BiIn$_3$Te$_2$ [I4/mmm], (110) face by RPBE -> surface energy 0.11 J m-2